Crystal, Space group, System, Method, Remark, Result
orthorhombic Ta3N5, -, "point defect Na_{i}, Δμi = 0 for all elements, relative to the elemental phases", rev-vdW-DF2 with HSE06 band edges, a lower state may be missing; not checked against measurements, formation energy with Fermi level in mid gap -1.33 eV; most stable charge with Fermi level in mid gap 1 e
In3AlAs4, P-43m, "Zr on In's site, an ordered alloy, with the pure elements as reservoirs", r2SCAN+rVV10 with HSE06 band edges, not checked against measurements, formation energy with Fermi level in mid gap -0.38 eV; most stable charge with Fermi level in mid gap 1 e
CuAu-ordered GaAlAs2, P-4m2, "Bi on Al's site, an ordered alloy, with the pure elements as reservoirs", rev-vdW-DF2 with HSE06 band edges, not checked against measurements, formation energy with Fermi level in mid gap 2.76 eV; most stable charge with Fermi level in mid gap 0.00 e
alpha-Si3N4, P31c, "interstitial Fe, in the growth that favours it most, with chemical potentials relative to the elements of 0 eV for Fe", r2SCAN with HSE06 band edges, a lower state may be missing; not checked against measurements, formation energy with Fermi level in mid gap 3.19 eV